VPd2Pt (space group P4/mmm); r²SCAN; calculated fundamental gap including spin–orbit effects: 0.00 eV
Na4Zn2SnGe (space group Amm2); HSE; calculated fundamental gap including spin–orbit effects: 0.00 eV
LaCoPdSb2 (space group P4/nmm); HSE; calculated fundamental gap including spin–orbit effects: 0.00 eV
HgS (space group P42/mnm); r2SCAN+rVV10; calculated fundamental gap including spin–orbit effects: 0.00 eV [observed: HgS (α (trigonal)): band gap = 2.0 eV]
Au3Ge (space group I4/mmm); r²SCAN; calculated fundamental gap including spin–orbit effects: 0.00 eV
NiPt2Au (space group R-3m); r²SCAN; calculated fundamental gap including spin–orbit effects: 0.00 eV
Pt7InSn2Bi2 (space group I4/mmm); r²SCAN; calculated fundamental gap including spin–orbit effects: 0.00 eV
YbNiIn4 (space group Cmcm); r²SCAN; calculated fundamental gap including spin–orbit effects: 0.00 eV
HfZrPd2Au2In2 (space group P-4m2); r²SCAN; calculated fundamental gap including spin–orbit effects: 0.00 eV
Cu2AuF8 (space group C2/m); r2SCAN+U+rVV10; calculated fundamental gap including spin–orbit effects: 0.00 eV
La6SnSb2Te3 (space group C2/m); r2SCAN+rVV10; calculated fundamental gap including spin–orbit effects: 0.00 eV
TiPdPt14 (space group P4/mmm); r²SCAN; calculated fundamental gap including spin–orbit effects: 0.00 eV
Fe3Sn (space group Pm-3m); r²SCAN; calculated fundamental gap including spin–orbit effects: 0.00 eV
HfRh2IrB (space group P4/mmm); r²SCAN; calculated fundamental gap including spin–orbit effects: 0.00 eV
AuZr4N3 (space group P63/mmc); HSE; calculated fundamental gap including spin–orbit effects: 0.00 eV
TiTeSe (space group P2/m); HSE; calculated fundamental gap including spin–orbit effects: 0.00 eV
MgPtTe (space group F-43m); HSE; calculated fundamental gap including spin–orbit effects: 0.00 eV
PdAuSn2 (space group P-3m1); r²SCAN; calculated fundamental gap including spin–orbit effects: 0.00 eV
HfPo2 (space group P-3m1); HSE; calculated fundamental gap including spin–orbit effects: 0.00 eV
NiIr4 (space group R-3m); r²SCAN; calculated fundamental gap including spin–orbit effects: 0.00 eV
Pt2Te3 (space group R-3c); HSE; calculated fundamental gap including spin–orbit effects: 0.00 eV
Ta4Mo3 (space group I4/mmm); r²SCAN; calculated fundamental gap including spin–orbit effects: 0.00 eV
Th2Tl (space group I4/mcm); r²SCAN; calculated fundamental gap including spin–orbit effects: 0.00 eV
TiTa3 (space group P4/mmm); r²SCAN; calculated fundamental gap including spin–orbit effects: 0.00 eV